Calculated properties

## orthorhombic MgV2O5 (Cmcm)
r2SCAN+D3(BJ) results
mean atomic volume: 12 Å3/atom